Calculated properties

According to HISS, Ag on In's site in bixbyite In2O3 (space group Ia-3) (on the In site with 6 O neighbours at a mean 2.18 Å, net spin 1 μB at charge +1 and 0 μB at charge 0, in a metastable form at charge 0) (remark: such values missed their lab check) has an emission width at 0 K (electron capture at charge +1) of 0.51 eV. According to RPBE//rev-vdW-DF2, the reaction Si3H8* → SiH3SiH2SiH2* + H* on Si/Ti-terminated Ti5Si3(0001) (remark: the program warned about an electronic state; it probably has a faster way to split) has an activation barrier from the adsorbed reactant of 0.47 eV and an energy of the transition state relative to the gas-phase reactant of -1.00 eV. At the HSE06 level, the point defect $\mathrm{Gd_{Mg}}$ in cubic ordered Mg$_{0.75}$Cd$_{0.25}$Te (space group P$\bar{4}$3m, no. 215) (alloy with ordered site occupancies) (remark: the carriers may be the host's own; this method missed its lab check) shows a highest stable charge of 1 e. At the HISS level, the point defect $\mathrm{Ge_{Y}}$ in cubic Y$_2$O$_3$ (Y site in a shell of 6 O, mean radius 2.28 Å, charge states +1 and 0 with net moments of 0 μB and 1 μB respectively) (remark: one charge is never the lowest (negative U); one vibration describes it poorly; such values missed their lab check) shows a Huang Rhys factor (charge +1, from the geometry of charge 0) of 40, an effective phonon energy (charge +1, along the +1/0 configuration coordinate) of 69 meV and an effective phonon energy (charge 0, along the +1/0 configuration coordinate) of 27 meV. At the transition-state theory on HSE06-D3(BJ)//r2SCAN+rVV10 with a ωB97M-V cluster correction level, the etch step (*Ge)(*Si)(*SiH)Ge(OH) + H2O(g) → (*Ge)(*SiH)Ge(OH)2 + *SiH (H2O breaking the Ge-Si back bond) on (100)-oriented Si$_{0.5}$Ge$_{0.5}$ with a 2×1 surface whose dimer atoms each carry one H (at the Ge initially bonded to O (1.81 Å), Si (2.40 Å), Si (2.48 Å) and Ge (2.45 Å), breaking its 2.40 Å bond, 1.22 nm² cell) (remark: r2SCAN+rVV10 missed its lab check on barriers; one random arrangement of the alloy) shows a log10 of the rate of crossing the barrier in s⁻¹ (from the gas at 1 Torr, per free site, 25 °C) of -22.5, a log10 of the rate of crossing the barrier in s⁻¹ (from the gas at 1 Torr, per free site, 250 °C) of -12.1, a log10 of the rate of crossing the barrier in s⁻¹ (from the gas at 1 Torr, per free site, 600 °C) of -6.4, a log10 of the rate constant of crossing the barrier in s⁻¹ (from the adsorbed state, 25 °C) of -19.9, a log10 of the rate constant of crossing the barrier in s⁻¹ (from the adsorbed state, 250 °C) of -6.6 and a log10 of the rate constant of crossing the barrier in s⁻¹ (from the adsorbed state, 600 °C) of 0.5. At the r2SCAN+rVV10//rev-vdW-DF2 level, the surface reaction HCOOH* → COOH* + H* over Mo(110) in the presence of 2.3 adsorbed acac groups per nm² (1.75 nm² cell, acac: acetylacetonate) (remark: the same calculation in rev-vdW-DF2 missed its lab check on clean surfaces' barriers; the layer has a lower arrangement that the search missed; any barrier to entering the layer is left out; the saddle is mainly another motion than the bond's breaking) shows an energy of the transition state relative to the gas-phase reactant of -1.21 eV. According to r2SCAN, zinc at the coincidence-lattice interface of molybdenum (110) with the (0001) face of β-phase Si$_3$N$_4$ (optimal segregation site, A = 1.05 nm² per solute, coincidence lattice of 15:2 surface meshes, azimuthal rotation 19.5°, Si$_3$N$_4$ strained by 3.6% and 1.5%) (remark: an idealized interface, with no sites tried inside the Si3N4) has a shortest Zn-Si distance from the solute of 2.40 Å, a shortest Zn-Mo distance from the solute of 2.63 Å, a shortest Zn-N distance from the solute of 3.09 Å, a Bader charge of the Zn solute of -0.28 e and a Voronoi volume of the Zn solute of 15.6 Å³. At the r2SCAN+rVV10 level, tetragonal SrTiO$_3$(001) with a SrO top layer, originally bare, after O-to-F substitution of 9.9 O per nm² at 2 F per replaced O (lateral cell area of 1.21 nm²) (remark: a rebuilt layer, which a real surface needn't reach) shows a mean Bader charge before the modification (surface Sr bonded to 1 F of the added atoms) of 1.63 e, a mean Bader charge after the modification (surface Sr bonded to 1 F of the added atoms) of 1.63 e, a mean length of the intact back bonds to O before the modification (surface Sr bonded to 1 F of the added atoms) of 2.731 Å and a mean length of the intact back bonds to O after the modification (surface Sr bonded to 1 F of the added atoms) of 2.726 Å. According to r2SCAN ΔSCF on r2SCAN+rVV10 geometries, an N atom (bonded to H and 2 C, and to Hf of the surface; donating an H bond to O) of intact adsorbed HNMe2 on fluorinated monoclinic HfO2(001), with 7.6 bridging F per nm² (coverage 0.95 per nm²) (remark: not checked against measurements; one of several forms of this termination; the surface is metastable, as it has a lower form) has a core-level N 1s binding-energy shift (relative to N bonded to H and 2 C in gaseous HNMe2) of 0.74 eV, an initial-state part of the N 1s shift (relative to N bonded to H and 2 C in gaseous HNMe2) of 2.40 eV and a final-state (screening) part of the N 1s shift (relative to N bonded to H and 2 C in gaseous HNMe2) of -1.66 eV. At the BEEF-vdW on rescaled rev-vdW-DF2 geometries level, Si-terminated C49-TiSi$_2$(021) with one Ti atom 1.3 Å below the surface replaced by Ru (b the longest axis and a the shortest) (remark: the same calculation in rev-vdW-DF2 missed its lab check on pure metals; the real surface would probably be partly covered by its own adatoms) shows a substitution energy (Ru taken from solid Ru, Ti returned to solid Ti) of 0.99 eV and a segregation energy (from the like site 4.5 Å deep, negative if this site is favored) of -0.66 eV. At the ωB97M-V/SMD//B3LYP-D4 level, the aqueous cleavage of the Si-N bond of Si(NHSiH3)2F-NHSiH3 (a cluster model of silicon nitride) by water (helped by acetic acid) (3 further explicit waters, etchant at 1 mol/L, associative path) (remark: this method missed its lab check; ωB97M-V's Si-N barriers are far below those from measured etch rates) shows a gas-phase electronic part of the Gibbs energy barrier at 25 °C of -11.2 kJ/mol, a continuum solvation part of the Gibbs energy barrier at 25 °C of -9.0 kJ/mol, a zero-point part of the Gibbs energy barrier at 25 °C of 1.7 kJ/mol, a thermal enthalpy part of the Gibbs energy barrier at 25 °C of -1.7 kJ/mol and an entropic (-TΔS) part of the Gibbs energy barrier at 25 °C of 61.2 kJ/mol. At the HSE06 level, the ($\mathrm{Ca_{Zr}}$ + $\mathrm{H_{i}}$) complex in baddeleyite (ZrO$_2$) (charge 0, spin 1/2, about C1 symmetry, nucleus: O with 1 H at 1.83 Å, 2 Zr at 2.02 to 2.09 Å and 1 Ca at 2.25 Å, 2.77 Å from the atom with the most spin) (remark: this charge is never the stable one) shows an isotropic ¹⁷O hyperfine coupling a of -3.88 MHz, an axial ¹⁷O hyperfine coupling b (A∥ = a + 2b) of -3.26 MHz, a quadrupole coupling eQVzz/h of ¹⁷O of 1.52 MHz, a field-gradient asymmetry η of 0.27, a net spin on the atom (in its Voronoi cell) of 0.017 electrons and a net s spin on the atom (in its PAW sphere) of 0.001 electrons. According to PBEsol on HSE06 geometries, interstitial Mo in wurtzite GaN (space group P63mc) (charge +1, spin 1/2, about C3v symmetry, nucleus: Ga with 4 N at 1.82 to 2.20 Å and 1 Mo at 2.30 Å, 2.3 Å from the atom with the most spin, mean of 3 alike) (remark: the isotropic part lacks core polarization) has an isotropic ⁶⁹Ga hyperfine coupling a of -56.0 MHz and an axial ⁶⁹Ga hyperfine coupling b (A∥ = a + 2b) of 1.98 MHz. According to r2SCAN on HSE06 geometries, the ($\mathrm{Mg_{C}}$ + $\mathrm{H_{i}}$) complex in cubic diamond (C) (charge 0, spin 1/2, about Cs symmetry, nucleus: C with 4 C at 1.47 to 1.56 Å, 1.47 Å from the atom with the most spin, mean of 2 alike) (remark: in a test radical the isotropic part was over 25% off the all-electron value) has an isotropic ¹³C hyperfine coupling a of -9.98 MHz and an axial ¹³C hyperfine coupling b (A∥ = a + 2b) of 2.25 MHz. According to r2SCAN on HSE06 geometries, the ($\mathrm{Sc_{Al}}$ + $\mathrm{V_{Al}}$) complex in 2H-AlN (charge -2, spin 1/2, about C1 symmetry, nucleus: Al with 4 N at 1.87 to 1.90 Å, 1.87 Å from the atom with the most spin, the higher in isotropic coupling's size of 2 such) has a quadrupole coupling eQVzz/h of ²⁷Al of 3.70 MHz and a net spin on the atom (in its Voronoi cell) of -0.001 electrons. According to HSE06, the ($\mathrm{V_{O}}$ + $\mathrm{V_{O}}$) complex in monoclinic Ga$_2$O$_3$ (charge +1, spin 1/2, on the O site with 3 Ga at a mean 1.91 Å and the O site with 3 Ga at a mean 1.87 Å, about C1 symmetry, nucleus: Ga with 5 O at 1.90 to 2.03 Å, 3.42 Å from the atom with the most spin) (remark: this charge is never the stable one; the isotropic part lacks core polarization) has a principal ⁶⁹Ga hyperfine value (smallest in size) of 41.1 MHz, a principal ⁶⁹Ga hyperfine value (middle in size) of 41.5 MHz and a principal ⁶⁹Ga hyperfine value (largest in size) of 55.8 MHz. According to r2SCAN, an O atom (bonded to 2 In and 1 Ga; 3.24 Å from the defect) at an O vacancy with one H 3.0 Å away (charge -1; as H on metal; the missing O was bonded to 1 Ga and 2 Zn; the metals nearest to the vacant site are Ga at 1.6 Å, Zn at 1.7 Å, Zn at 2.0 Å, Zn at 3.0 Å and Zn at 3.2 Å) in amorphous indium gallium zinc oxide with an atomic ratio of In:Ga:Zn = 5:1:3 (remark: such values missed their lab check; a learned potential made the glass; it may ionize in a larger cell; metals trap two of the electrons, and in HSE06 such forms are almost never as stable as charge +1; the sign means little, as η is near 1) has a quadrupole coupling C_Q of ¹⁷O of -4.50 MHz and a field-gradient asymmetry η of 0.90. According to PBEsol on r2SCAN geometries, Rh diffusion via vacancies in cubic Al1 Ir1 (space group Pm$\bar{3}$m, no. 221) (on the Ir sublattice, in a pair with one Ir vacancy) (remark: the same calculation in r2SCAN missed its lab check; an upper bound) has an activation energy of diffusion at a fixed vacancy concentration of 4.83 eV. According to r2SCAN, a Ga atom (bonded to 4 O; 3.69 Å from the defect) at an O vacancy (charge 0; the missing O was bonded to 4 Zn; nearest metals Zn at 1.5 Å, Zn at 1.8 Å, Zn at 1.9 Å, Zn at 2.5 Å and Zn at 3.3 Å) in amorphous Ga-Zn-O with Ga:Zn = 1:5 (remark: such values missed their lab check; a learned potential made the glass) has a quadrupole coupling C_Q of ⁷¹Ga of 12.5 MHz and a field-gradient asymmetry η of 0.80. At the rev-vdW-DF2 level, the reaction Ru(Me-amd)2(CO)2* + H* → Ru(Me-amd)(CO)2* + HMe-amd* on Ru(0001) (HMe-amd: N,N'-dimethylacetamidine, Me-amd: N,N'-dimethylacetamidinate) (remark: the saddle is only one stage's, and another may be higher; the barrier may be far too high, as the path may not begin at the reactant's lowest pose; DFT didn't follow the whole path) shows a zero-point correction to the forward barrier of -0.15 eV. At the LDA level, a bilayer of GaSe-type GaInSe2 (Se-Ga-In-Se from the bottom) on ZrSe2 sliding from AbC AbbA to AbC BccB stacking (stacking listed bottom to top, anions in uppercase, layers strained to a common in-plane lattice constant) (remark: not checked against measurements; the LDA lacks long-range dispersion) shows an interlayer binding energy (in AbC AbbA stacking) of 12.51 meV/Å². At the r2SCAN level, a vacancy on an O site with 2 La taking the place of 2 neighbouring Hf near the monoclinic HfO$_2$(001)/a-SiO$_2$ interface (defect depth 0.2 Å from interface 1, host m-HfO$_2$) (remark: one site in one model; the defect moves or rebonds away from this site; the same calculation in HSE06 missed its lab check) shows a transition level above valence band of monoclinic HfO2 (0/-2) of 3.79 eV. According to r2SCAN+rVV10, a free-standing (101) slab of tetragonal (P42/nmc) ZrO$_2$ with 6 cation layers (Sm in the cation layer nearest the surface, 2 Sm-for-Zr substitution and 1 missing O per 45 Å² cell, nothing adsorbed, axes of the 3.6 × 3.6 × 5.2 Å cell) (remark: not checked against measurements) has a mean change on doping in the bond vectors of cation layer 1 (counted from the face near the dopants) of 0.50 Å, a mean change on doping in the bond vectors of cation layer 2 (counted from the face near the dopants) of 0.28 Å, a mean change on doping in the bond vectors of cation layer 3 (counted from the face near the dopants) of 0.10 Å, a mean change on doping in the bond vectors of cation layer 4 (counted from the face near the dopants) of 0.02 Å, a mean change on doping in the bond vectors of cation layer 5 (counted from the face near the dopants) of 0.02 Å and a mean change on doping in the bond vectors of cation layer 6 (counted from the face near the dopants) of 0.06 Å. According to r2SCAN on r2SCAN+rVV10 geometries, a Cl atom (bonded to Si, and to Ti of the surface; one of 2 alike) of intact adsorbed SiHCl3 on clean anatase TiO$_2$(101) (surface coverage 0.86 nm⁻²) (remark: at best metastable, as a reacted form is lower) has a Bader charge of Cl (ground state) of -0.73 e, a Bader charge of Cl (with the core hole, counting its charge) of 0.01 e and an adsorbate's gain of Bader electrons with the core hole (which overstates the charge transfer) of 0.09. According to HSE06 on r2SCAN geometries, a Ga atom (bonded to 4 O; 3.77 Å from the defect) at an O vacancy (charge 0; the missing O was bonded to 1 Ga and 2 Zn; nearest metals Zn at 1.3 Å, Ga at 1.6 Å, Zn at 1.7 Å, Zn at 3.4 Å and Ga at 3.5 Å) in amorphous Ga-Zn-O with Ga:Zn = 1:2 (remark: such values missed their lab check; a learned potential made the glass; the sign means little, as η is near 1) has a quadrupole coupling C_Q of ⁷¹Ga of 10.7 MHz. According to PBEsol ΔSCF on r2SCAN+rVV10 geometries, a Si atom (in SiH3; bonded to 3 H, and to 3 Ta of the surface) of the adsorbed product of the step SiH4 → SiH3* + H* on bare Ta(110) (coverage 0.81 per nm²) (remark: its lab check passed, but had no case like this; the product may have lower forms) has a core-level Si 2p3/2 binding energy (from the Fermi level, calibrated to one measured line) of 99.54 eV. At the r2SCAN on r2SCAN+rVV10 geometries level, a C atom (bonded to H and 2 C; one of 5 alike) of intact adsorbed aniline on α-Al$_2$O$_3$ with a hydroxylated (1$\bar{1}$02) facet carrying terminal OH at 4.1 nm⁻² and bridged OH at 4.1 nm⁻² (surface coverage 0.82 nm⁻²) shows a Bader charge of C (ground state) of -0.06 e, a Bader charge of C (with the core hole, counting its charge) of -1.27 e, an adsorbate's gain of Bader electrons with the core hole (which overstates the charge transfer) of 0.11 and a range of the initial-state C 1s shifts over the like atoms (highest less lowest) of 0.13 eV. At the PBEsol level, the band of the O-H stretch of OH bonded to Ga and In (one mode per cell) at the reacting site before the step O-H* + TiCl4 → O-TiCl3* + HCl on a-InGaZnO$_4$ surface at a coverage of 6.9 OH/nm² (lateral cell size 1.2 nm²) (remark: not checked against measurements; one small patch, and a learned potential made the glass; rough, from few k-points) shows an infrared intensity (per cell, summed over both in-plane directions) of 37 km/mol. At the PBEsol level, Be solute at the CSL-matched Cu(111)‖Ru(0001) interface (0.72 nm² of interface per solute atom, supercell with 13:12 surface cells, rotation angle 16.1°, in-plane strains in Ru of -2.7% and -2.7%) (remark: the same calculation in r2SCAN missed its lab check; an idealized interface, with no sites tried inside the Ru; the conductor would break within itself first) shows a Rice-Wang change in the work of separation per solute atom (negative if embrittling) (solute on the Cu fracture surface) of 0.27 eV. At the rev-vdW-DF2 level, Cl atom transfer from adsorbed SiCl$_3$CH$_3$ to the Si-terminated Mo$_5$Si$_3$(110) surface, leaving SiCl$_2$CH$_3$* shows a Si-Cl distance in the transition state (breaking bond) of 2.33 Å, a magnitude of the transition state's imaginary frequency (rigid slab) of 78 cm-1, a net Bader charge on the adsorbate in the transition state of -0.27 e and a zero-point correction to the forward barrier of -0.02 eV. At the r2SCAN level, an O atom (bonded to 1 In and 3 Ga at 1.84 to 2.38 Å) in amorphous In-Ga oxide (In:Ga = 1:2) (defect-free, quenched sample 8) (remark: such values missed their lab check; a learned potential made the glass) shows a quadrupole coupling C_Q of ¹⁷O of 3.13 MHz and a field-gradient asymmetry η of 0.56. According to r2SCAN on r2SCAN+rVV10 geometries, the reaction Si-O + H2 → Si-H + H-O of one molecule with one Si-O bond in borosilicate glass with four B to 15 Si (modelled as Si30B8O72) (at one 1.63 Å bond picked as typical, with the attacked Si bonded to 4 O, and the leaving O to 2 Si at an angle of 124° to the bond) (remark: not checked against measurements; the glass is a bond-switching model) has an energy of the molecule beside the bond before it reacts (relative to the free gas and the empty glass) of -0.03 eV.